{"formula": "CHNH₂* → CNH₂* + H* on Ru(0001)", "xc": "r2SCAN+rVV10//rev-vdW-DF2", "remark": "not checked against measurements", "reaction energy (each species adsorbed separately) [eV]": -0.74}
{"formula": "m-phase Hf₀.₅Zr₀.₅O₂ (P21/c) with a cerium content of 12.5% of all cations", "case": "lattice-matched to the polar phase's (001) plane under +2% biaxial strain, own minimum-energy orientation, cation disorder from a single Hf₁₄Zr₁₄Ce₄O₆₄ SQS", "xc": "r2SCAN+rVV10", "effective coordination number of O": 3.4, "mean bond length of O [Å]": 2.151}
{"formula": "a Ga dangling bond (backed by two As and one O) near the interface of Al2O3 on cation-terminated In0.5Ga0.5As(001)", "case": "0.5 Å into the In0.5Ga0.5As from interface 2, the lower cation-terminated (001) face of In0.5Ga0.5As against Al2O3, total charge 0, reaction: Ga-H + H2O → Ga-OH + H2", "xc": "RPBE + transition-state theory with a kT/h prefactor", "remark": "one path at one site in one model; an end point may not be fully relaxed; more than one step, with one saddle converged; not checked against measurements", "log10 of the zero-point-corrected forward rate per second (at 125 °C)": 5.5, "log10 of the zero-point-corrected forward rate per second (at 400 °C)": 8.8}
{"formula": "reaction hfac* + HI* → Hhfac* + I* on Ir(111)", "case": "Hhfac: hexafluoroacetylacetone (enol), hfac: hexafluoroacetylacetonate", "xc": "harmonic transition-state theory on optB88-vdW//rev-vdW-DF2", "remark": "the same calculation in rev-vdW-DF2 missed its lab check on barriers", "log10 of the forward rate constant in s⁻¹ (200 °C, per site at unit coverages)": 12.3, "log10 of the forward rate constant in s⁻¹ (300 °C, per site at unit coverages)": 12.3, "log10 of the forward rate constant in s⁻¹ (400 °C, per site at unit coverages)": 12.2, "log10 of the backward rate constant in s⁻¹ (300 °C, per site at unit coverages)": -0.4}
{"formula": "gaseous FeI2(CO)2⁻", "case": "quartet, anion of: dicarbonyldiiodoiron", "xc": "r2SCAN-D4//ωB97X-D3(BJ)", "electronic energy of the doublet relative to the quartet [eV]": 0.02}
{"formula": "a-InGaZnO₄", "case": "O atom (bonded to 2 In, 1 Ga and 1 Zn; 3.19 Å from the defect) at an O vacancy holding one H (charge -1; as H on metal; the missing O was bonded to 3 In and 1 Zn; nearest metals Zn at 1.5 Å, Zn at 1.7 Å, Zn at 1.8 Å, Zn at 2.4 Å and Zn at 3.2 Å)", "xc": "r²SCAN", "remark": "such values missed their lab check; a learned potential made the glass; metals trap two of the electrons, and in HSE06 such forms are almost never as stable as charge +1; includes a lasting rearrangement of the glass", "quadrupole coupling C_Q of ¹⁷O [MHz]": -2.94, "field-gradient asymmetry η": 0.53}
{"formula": "4-cation-layer unsupported (101) slab of anatase TiO₂ (space group I41/amd)", "case": "+2% equibiaxial strain, adsorbate-free", "xc": "r2SCAN+rVV10", "remark": "not checked against measurements", "surface energy (mean of both faces, relative to the equally strained crystal) [J/m²]": 0.88, "magnitude of the difference between its faces' vacuum levels [eV]": 0.00}
{"formula": "C₂H₅(ads) → CH₃CH(ads) + H(ads) on Al₃Sc(111) with mixed Al/Sc termination", "xc": "rev-vdW-DF2", "remark": "not checked against measurements", "reaction energy (each species adsorbed separately) [eV]": -0.35}
{"formula": "non-crystalline In-Ga oxide of metal composition In:Ga = 1:1", "case": "O atom (neighbours Ga at 1.84 Å (which has 4 O), Ga at 2.01 Å (5 O), In at 2.08 Å (6 O); 2.77 Å from the defect) at an O vacancy (charge +2; the missing O was bonded to 2 In and 1 Ga; nearest metals In at 2.1 Å, In at 2.4 Å, Ga at 2.6 Å, Ga at 3.6 Å and In at 3.7 Å)", "xc": "r²SCAN", "remark": "such values missed their lab check; a learned potential made the glass; includes a lasting rearrangement of the glass", "quadrupole coupling C_Q of ¹⁷O [MHz]": -3.04, "field-gradient asymmetry η": 0.62}
{"formula": "gas-phase reaction SiH2(NHtBu)2 + H2O → SiH2(NHtBu)(OH) + tBuNH2", "xc": "r2SCAN-D4//PBE0-D3(BJ)", "remark": "not checked against measurements; the barrier from the reactants' complex may be much higher", "activation enthalpy at 298 K (one step, from separated reactants) [kJ/mol]": 59.4}
{"formula": "Ca–Sb pair (neutral atoms, isolated)", "case": "lowest potential curve found, separated-atom asymptote set to zero", "xc": "scalar-relativistic LDA", "remark": "not checked against measurements", "interaction energy (2 Å apart) [eV]": 2.095, "interaction energy (2.2 Å apart) [eV]": -0.092, "interaction energy (2.4 Å apart) [eV]": -1.249, "interaction energy (2.6 Å apart) [eV]": -1.815}
{"formula": "WF6 adsorbed on Ge(100)-(2×1), with one Cl on each dimer atom", "case": "coverage 0.78 per nm², intact", "xc": "r2SCAN+rVV10", "remark": "not checked against measurements", "adsorption energy (negative if bound) [eV]": -0.30}
{"formula": "the gas-phase reaction BH2(OiPr) → BH + iPrOH", "xc": "ωB97M-V//PBE0-D3(BJ)", "remark": "not checked against measurements", "reaction enthalpy at 298 K [kJ/mol]": 500.6, "Gibbs energy of reaction at 298 K and 1 bar [kJ/mol]": 456, "Gibbs energy of reaction at 500 K and 1 bar [kJ/mol]": 424, "Gibbs energy of reaction at 700 K and 1 bar [kJ/mol]": 392}
{"formula": "aqueous conversion of [Hf(C4H3O6)(OH)2(H2O)]⁻ (distorted octahedral, singlet, ligand bound by 1 alcohol O and 2 carboxyl O, protonated at alcohol O) to [Hf(C4H3O6)(OH)2(H2O)2]⁻ (pentagonal bipyramidal, singlet, ligand bound by 1 alcohol O and 2 carboxyl O, protonated at alcohol O)", "case": "balanced by liquid water; ligand, in any protonation state: L-tartrate", "xc": "r2SCAN-D4/SMD//B3LYP-D4 with no outer waters", "remark": "not checked against measurements", "standard Gibbs energy change at 25 °C [kJ/mol]": 8.6}
{"formula": "gaseous MoBr3I", "xc": "ωB97X-D3(BJ)", "dipole moment [D]": 0.32}
{"formula": "non-polar orthorhombic (Pbcn) HfO2 with Ti on 6.25% of the cation sites", "case": "stress-free, one quasi-random Hf30Ti2O64 cell", "xc": "LDA", "remark": "not checked against measurements", "energy relative to the polar Pca21 phase [meV per formula unit]": 102.2}
{"formula": "Si₂N₂O (amorphous)", "case": "reaction Si-O + H2O → Si-OH + H-O of one molecule with one Si-O bond, attack at the Si of one SiO1N3 unit, 1.64 Å bond taken as typical, leaving O shared by 2 Si with a bridging angle of 128°", "xc": "PBE0-D3(BJ) on r2SCAN+rVV10 geometries", "remark": "the same calculation in r2SCAN+rVV10 missed its lab check on reaction energies; a learned potential made the glass; other bonds change too; the attacked bond doesn't fully break", "reaction energy (from the free gas and the empty glass, negative if favourable) [eV]": 1.36}
{"formula": "amorphous mixed oxide of indium, gallium and zinc in the atomic proportions 2:1:1", "case": "In atom (neighbours O at 2.13, 2.20, 2.21, 2.23, 2.23 and 2.25 Å; nearest metal Zn at 3.08 Å; 4.31 Å from the defect) at interstitial H (charge 0; as H on metal; nearest metals Zn at 1.7 Å, In at 2.5 Å, Ga at 2.6 Å, In at 2.7 Å and In at 2.7 Å)", "xc": "HSE06 on r2SCAN geometries", "remark": "a learned potential made the glass; this form is never the stable one in HSE06", "net s spin on the atom (in its PAW sphere) [electrons]": -0.002, "net p spin on the atom (in its PAW sphere) [electrons]": 0.000, "net d spin on the atom (in its PAW sphere) [electrons]": 0.001}
{"formula": "dissociative electron attachment to gas-phase SeCl(SH) producing SeCl⁻ and SH", "xc": "PBE0-D3(BJ)//ωB97X-D3(BJ)", "remark": "not checked against measurements", "thermochemical threshold energy at 0 K [eV]": 0.10}
{"formula": "bare TiSi₂ (C54) (001)", "case": "reaction MoOF4 → MoOF3* + F*, in-plane cell area 1.57 nm², pressure of the gas 10 Pa", "xc": "transition-state theory on r2SCAN+rVV10", "remark": "this method missed its lab check on sticking probabilities; a lower, reacted state exists; an upper limit; no saddle was found; the slab has a lower form", "log10 of the reaction probability per collision (250 °C)": 0.0}
{"formula": "perovskite SrTiO3 with 4 Ca for Sr in 8 formula units", "case": "one quasi-random cell, (001) film at +2% biaxial strain, space group Pm, pseudocubic axes a ≤ b", "xc": "r2SCAN+rVV10", "remark": "this method missed its lab check; the perovskite cell's tilts and polarity may come from its cation order; for one orientation of the dopants; the cell is polar, so this may be a frozen ferroelectric's response; r2SCAN+rVV10 missed a lab check of how strain shifts anatase's soft mode; omits the quantum motion that keeps real SrTiO3 non-polar", "soft-mode frequency along a [cm-1]": 184, "soft-mode frequency along b [cm-1]": 69, "soft-mode frequency along c [cm-1]": 106, "soft-mode share of the ionic permittivity along a": 0.11, "soft-mode share of the ionic permittivity along b": 0.51, "soft-mode share of the ionic permittivity along c": 0.21}
{"formula": "the reaction Ti(Cp)* → Ti* + (Cp)* on Al-terminated γ-TiAl(110)", "xc": "RPBE//rev-vdW-DF2", "remark": "this method puts whole depositions too far uphill", "reaction energy (each species adsorbed separately) [eV]": 2.16}
{"formula": "wurtzite gallium nitride", "case": "As–F complex (As_N–Fᵢ), charge -1, atom: F with 3 Ga at 1.87 to 2.00 Å and 4 N at 2.27 to 2.40 Å, part of the defect", "xc": "PBEsol ΔSCF on r2SCAN geometries", "remark": "such values missed their lab check, which had only other elements", "core-level F 1s binding-energy shift (relative to F on N's site at charge +2) [eV]": -2.96}
{"formula": "H interstitial in amorphous In-Zn-O (In:Zn = 1:3)", "case": "charge -1, as a hydroxyl whose O is bonded to Zn at 2.04 Å, Zn at 2.10 Å, Zn at 2.15 Å, In at 2.63 Å, with the next O 1.76 Å from H", "xc": "r²SCAN", "remark": "a learned potential made the glass; this method's wavenumbers just missed their lab check", "harmonic O-H stretch wavenumber [cm-1]": 3281, "O-H bond length [Å]": 0.988, "Bader charge of H [e]": 0.58}